First-principles data

Compound & Space group & System & Method & Remark & Result \\
\hline
Li$_3$Ag$_3$Sn$_2$ & R3m & uniaxial strain ∥ [1$\bar{1}$00]: +1%, transverse dimensions constant & r²SCAN & - & DOS near E$_F$ (about ±0.2 eV) 0.246 states/eV per atom; ΔE vs. the undeformed cell 0.433 meV per atom; uniaxial stress (tension positive) 1.047 GPa \\
MoPI & P$\bar{6}$m2 & - & rev-vdW-DF2 & - & DOS near E$_F$ (about ±0.2 eV) 0.802 states/eV per atom; spin polarisation near the Fermi level 51.94 %; max. atomic spin moment m$_s$ 1.521 μ_B \\
3R-TaS$_2$ & - & - & PBE & - & DOS near E$_F$ (about ±0.2 eV) 0.726 states/eV per atom; avg. Fermi velocity v$_F$ 2.800 10⁵ m/s \\
Sn$_2$S$_2$SeTe & P3m1 & [11$\bar{2}$0]–[1$\bar{1}$00] shear strain: +2.25% & PBE+D3(BJ) & - & DOS near E$_F$ (about ±0.2 eV) 0.237 states/eV per atom; ΔE vs. the undeformed cell 0.789 meV per atom; shear stress σ$_s$ 0.482 GPa \\
IrCo$_2$Ni & R$\bar{3}$m & lattice parameters set to FeCo$_2$Ni values & PBE & doubtful & DOS near E$_F$ (about ±0.2 eV) 1.405 states/eV per atom \\
SrCaHfIrO$_6$ & I$\bar{4}$ & +0.75% uniaxial deformation along [100] & PBEsol & - & DOS near E$_F$ (about ±0.2 eV) 0.445 states/eV per atom; spin polarisation near the Fermi level -47.05 %; max. atomic spin moment m$_s$ 0.521 μ_B; ΔE vs. the undeformed cell 0.325 meV per atom; uniaxial stress (tension positive) 1.217 GPa \\
TaPtSe$_4$ & P2/m & - & r2SCAN+rVV10 & - & DOS near E$_F$ (about ±0.2 eV) 0.539 states/eV per atom \\
Ac$_2$ZnSn & Fm$\bar{3}$m & - & r²SCAN & - & DOS near E$_F$ (about ±0.2 eV) 0.777 states/eV per atom; avg. Fermi velocity v$_F$ 4.053 10⁵ m/s; Hill-averaged shear modulus G$_H$ 18.18 GPa; Young's modulus E in the Hill approximation 48.30 GPa; C$_{11}$ 61.38 GPa; C$_{12}$ 39.57 GPa \\